Computed values

crystal & symmetry & case & functional & remark & result \\
\hline
4H-silicon carbide & - & Ni on the C site, 4H polytype, quasi-cubic (k) C site, charge +2, Ni relaxed off the site, like an interstitial beside a vacancy, no free-carrier scattering, 1e20 defects/cm³, averaged over directions & PBEsol (partly with r2SCAN force constants) + T-matrix and Boltzmann transport & the same calculation in r2SCAN missed its lab check on dopants that give free carriers; the defect's scattering is probably a little low; from a small supercell, whose images affect the defect strongly & reduction in lattice thermal conductivity at 300 K 70 %; added lattice thermal resistivity Δ(1/κ$_{L}$) at 300 K 5.6 m K/kW \\
Ta(NtBu)(NEt2)3 adsorbed on TiN(111), with a full layer of NH in the places of the next N & - & coverage 0.68 per nm², intact & rev-vdW-DF2 & not checked against measurements; an idealized termination & adsorption energy E$_{ads}$ (negative = exothermic) -0.97 eV \\
amorphous indium-gallium oxide (1:1 In:Ga) & - & O atom (bonded to 2 In and 1 Ga; 2.69 Å from the defect) at interstitial H (charge -1; as H on metal; nearest metals Ga at 1.5 Å, In at 1.9 Å, In at 3.1 Å, Ga at 3.2 Å and Ga at 3.2 Å) & r²SCAN & not checked against measurements; a learned potential made the glass; usually not the lowest form at this charge; without the cell's charged background, about 0.2 eV higher per unit of positive charge; with the core hole its sign may differ & O 1s BE shift (initial state only) vs. mean O BE of the defect-free film -0.66 eV; initial-state oxygen 1s core-electron binding energy minus that of the same atom without the defect -0.21 eV \\
tetragonal N$_{3}$Nb$_{4}$ & I4/mmm, #139 & Nb vacancy ($\mathrm{Va_{Nb}}$) diffusion, self-diffusion, rich limits set by the pure elements or spontaneous vacancies, ignoring other compounds & r²SCAN & this method missed its lab check; diffusion in real samples may be far faster & activation energy for diffusion including vacancy formation in the niobium-rich limit 4.84 eV; activation energy for diffusion including vacancy formation in the nitrogen-rich limit 3.21 eV \\
orthorhombic La$_{3}$Ni$_{3}$Zn & Cmcm, #63 & r2SCAN structure, axes a < b < c & LAK + Boltzmann transport with a constant relaxation time & the same calculation in r2SCAN missed its lab check on Hall coefficients for a constant mean free path; a component's sign depends on the scattering that is assumed & ordinary low-field Hall coefficient R$_{H}$ for B ∥ a at 295 K (negative for electrons) -5.30 ×10⁻¹⁰ m³/C; ordinary low-field Hall coefficient R$_{H}$ for B ∥ b at 295 K (negative for electrons) -1.39 ×10⁻¹⁰ m³/C; low-field ordinary R$_{H}$ (295 K, H ∥ c) -2.88 ×10⁻¹⁰ m³/C; ordinary Hall effect (OHE) coefficient averaged over orientations at 295 K (weak field, negative for electrons) -3.19 ×10⁻¹⁰ m³/C \\
β-silicon nitride & P6$_{3}$/m, #176 & Y on the Si site, charge 0, spin 1/2, about Cs symmetry, nucleus: Si with 4 N at 1.65 to 1.78 Å, 3.72 Å from the atom with the most spin, mean of 2 alike & PBEsol on HSE06 geometries & the isotropic part lacks core polarization & isotropic HFCC of ²⁹Si 3.34 MHz; axial spin-dipolar term b of the ²⁹Si A-tensor (A∥ = a$_{iso}$ + 2b) -0.15 MHz \\
pristine Ru(0001) & - & surface Ru atom (bonded to H and 9 Ru; level with the adsorbate-free surface's top heavy atom; one of 2 alike) beside intact adsorbed SiMe3(NHSiMe3), coverage 0.99 per nm² & r2SCAN+rVV10 & at best metastable, as a reacted form is lower & length of the Ru–H bond 2.03 Å; shortest Ru-Ru bond distance 2.60 Å; longest Ru–Ru bond 2.73 Å \\
P-for-Ti substitution at the (131) twin interface in TiSi$_{2}$ with the C54 structure & - & substituting on the most compressed Ti site, one solute atom per 0.73 nm², with a the shortest axis and c the longest & r²SCAN & not checked against measurements & segregation energy E$_{seg}$ (zero: solute substituting in bulk TiSi$_{2}$, negative: bound) -0.09 eV \\
H:Si(001)-2×1 with one P atom paired with the first atom in its dimer & - & reaction H* + H* → H2(g) (recombinative desorption) at neighbouring atoms of two dimers in one row (Si-H and Si-H), no H on P, 2.36 nm² cell & transition-state theory on HSE06-D3(BJ)//r2SCAN+rVV10 & r2SCAN+rVV10 missed its lab check on barriers & log10[k(400 °C)/s⁻¹] -2.9; log10[k(600 °C)/s⁻¹] 1.1; log10[k(800 °C)/s⁻¹] 3.5; log10[k(1000 °C)/s⁻¹] 5.3 \\
a-SiC:H (42 at.% H, Si$_{40}$C$_{44}$H$_{60}$) & - & one H2O molecule, at one cell's lowest site, centred 2.94 Å from the nearest atom of the undisturbed glass, closest contact H to H 2.05 Å & rev-vdW-DF2 on r2SCAN+rVV10 geometries & not checked against measurements; the glass is a bond-switching model & insertion energy (from the gas phase, negative when bound) -0.47 eV \\
nitrided SiO2 on Si(001) & - & O atom (bonded to 2 Si at 1.60 to 1.68 Å with an angle of 154°; 2.5 Å from the defect's centre; 0.3 Å into the amorphous SiO2 from the interface) at a regular Si-Si bond with added F (charge -1; 1.2 Å into the Si from the interface) in a stack & r2SCAN ΔSCF on HSE06 geometries & atoms' shifts narrowly missed their lab check; one small model of the interface; atoms move off their sites & ΔE$_{B}$(O 1s) referenced to the average line position inside the a-SiO$_{2}$ layer without the defect -1.55 eV \\
Re(0001) with a terrace F density of 1.0 per nm² & - & etch step *ReO3 + *F → ReO3F(g) (the Re is an adatom, and takes F from the terrace), 1.05 nm² cell & rev-vdW-DF2//r2SCAN+rVV10 & not checked against measurements; a structure isn't fully relaxed & reaction energy to the adsorbed product in its lowest form found 0.27 eV; desorption energy of the gaseous product from its lowest adsorbed form found 2.34 eV \\